{"formula": "β-Si3N4(0001) with 6.0 OH and 6.0 NH per nm²", "case": "reaction MoF6 → MoF5* + F* (opening one of the surface's Si-N bonds), 1.50 nm² cell", "xc": "rev-vdW-DF2//r2SCAN+rVV10", "remark": "r2SCAN+rVV10 missed its lab check on barriers; a lower path may exist; other bonds change too; the slab has a lower form", "ΔETS (vs. separated reactants) [eV]": 2.29}